Computed values

BaSrSnTiO6 [F-43m] by GGA-PBE -> CBM effective mass 0.47 m_0
RuAl2Co [Fm-3m], (110) surface, 4.1 Å film by GGA-PBE (remark: doubtful: it includes the strain energy of another functional's geometry) -> surface formation energy 2.34 J/m^2
Co3NiSi8 [Pm-3m], neutral Co vacancy, 24-atom cell by r²SCAN -> electronic DOS in a window of about ±0.4 eV centered on the Fermi energy 0.247 states/eV per atom
Sr2NiTeO6 [I4/m] by r²SCAN (remark: not the ground state) -> largest local magnetic moment (spin contribution) 1.668 μ_B
ordered Mg0.2Cd0.8S0.2Se0.8 [Imm2], (100) surface, slab thickness = 6.4 Å by GGA-PBEsol -> avg. NN distance rNN 2.543 Å, z_max − z_min of the slab's atomic positions 4.679 Å, shortest interatomic distance d_min 2.418 Å
diamond cubic elemental silicon [Fd-3m] by GGA-PBEsol -> lattice parameter a 5.436 Å, density 2.323 g cm⁻³, avg. NN distance rNN 2.354 Å, minimum interatomic distance excluding H atoms 2.354 Å [lab value: a = 5.43 Å (face-centred cubic), density = 2.33 g/cm³ (bulk)]
BaAu2PbO4 [C2/m], (010) surface, slab thickness = 3.8 Å by PW91 (remark: doubtful: it includes the strain energy of another functional's geometry) -> surface formation energy 0.44 J/m^2
NbW3SeS3Te4 [Pm] by PBE+D3(BJ) -> formation enthalpy -0.49 eV atom⁻¹
HfSiO [P4/nmm], N_O center, 1 out of 8 by MACE-MPA-0 (machine-learned potential) -> substitution energy E_sub 2.56 eV
Ta2NbP3 [P-62m], (10-10) surface, slab thickness = 4.9 Å by GGA-PBEsol -> work function φ 4.44 eV
NiAs-type TiAs [P63/mmc], Fe substituting for Ti, under -0.8% of biaxial strain in the (0001) plane, 1 in 18 by GGA-PBEsol -> electronic DOS in a window of about ±0.4 eV centered on the Fermi energy 0.770 states/eV per atom, spin polarisation of the electronic states near the Fermi level -3.08 %, total spin moment per cell 2.453 μ_B, largest local magnetic moment (spin contribution) 2.074 μ_B
ScNbCo2Sb2 [R3m], Ti substituting for Sc, 1 in 4 by DFT-LDA -> theoretical largest energy gap near the Fermi level 0.991 eV, theoretical energy gap between occupied and unoccupied states 0.000 eV